DFT results

Pt5NiGe4 in Amm2, (010) surface, 6.9 Å film
functional: DFT-PBEsol
remark: doubtful
DOS within ~0.2 eV of EF: 0.434 states/eV per atom

MgMnAu2 in P4/mmm
functional: DFT-PBEsol
DOS within ~0.2 eV of EF: 0.423 states/eV per atom
⟨vF⟩: 7.449 10⁵ m/s
degree of spin polarisation around EF: -28.71 %
largest single-site spin moment (m_max): 3.934 μ_B